* SiOCH model surface of methylated a-SiO2 (2.8 Si-CH3/nm², 1.4 OH/nm²), reaction PhCOOH → C7H5O2* + H* (by O-H scission, opening one of the surface's Si-O bonds; PhCOOH = benzoic acid), supercell area 1.45 nm², p_gas = 10 Pa: transition-state theory on HSE06-D3(BJ)//r2SCAN+rVV10 (remark: r2SCAN+rVV10 missed its lab check on sticking probabilities; one patch of a glass that a learned potential made; the product can fall back, so it assumes a further step that takes 1 s; the slab may have a lower form; with estimated vibrations) log10(r_net / s⁻¹) per site at 150 °C, competing reactions neglected -14.5, log10(r_net / s⁻¹) per site at 250 °C, competing reactions neglected -14.5, log10(r_net / s⁻¹) per site at 350 °C, competing reactions neglected -14.5, log10(r_net / s⁻¹) per site at 450 °C, competing reactions neglected -14.5